Sc$_{4}$TiN$_{5}$ in I4/mmm | r2SCAN | contrast of the reflectance between polarisations at 633 nm 2 points | redness a* less yellowness b* -1.3
CuZr$_{4}$S$_{8}$ in P3m1 | r2SCAN | contrast of the reflectance between polarisations at 633 nm 5 points | mean ε2 of the transitions between bands from 800 to 2500 nm 0.2 | mean absorption of a small sphere in water from 700 to 1350 nm 0.58 μm² per μm³ | mean absorption of a small sphere in water from 400 to 700 nm 10.6 μm² per μm³